Computed values

We ran LAK on r2SCAN geometries on an O atom (bonded to 3 Ga; to 2 Ga and 1 Zn without the defect; 2.62 Å from the defect) at interstitial H (charge -1; as a hydroxyl; nearest metals Ga at 2.5 Å, Ga at 2.6 Å, Ga at 2.6 Å, Ga at 2.7 Å and Ga at 2.8 Å) in amorphous Ga-Zn-O with Ga:Zn = 5:1 (remark: such values missed their lab check; a learned potential made the glass; metals trap two of the electrons, and in HSE06 such forms are almost never as stable as charge +1) and found that its C_Q(¹⁷O) is 3.95 MHz.
When an O atom (bonded to 2 In and 2 Zn; to 2 In and 1 Zn without the defect; 3.82 Å from the defect) at interstitial H (charge -1; as a hydroxyl; nearest metals In at 2.7 Å, In at 2.7 Å, In at 2.9 Å, In at 3.1 Å and Zn at 3.1 Å) in amorphous In-Zn oxide (In:Zn = 1:1) is calculated with LAK on r2SCAN geometries (remark: such values missed their lab check; a learned potential made the glass; it may ionize in a larger cell; metals trap two of the electrons, and in HSE06 such forms are almost never as stable as charge +1; includes a lasting rearrangement of the glass; the sign means little, as η is near 1), the C_Q(¹⁷O) is 2.21 MHz.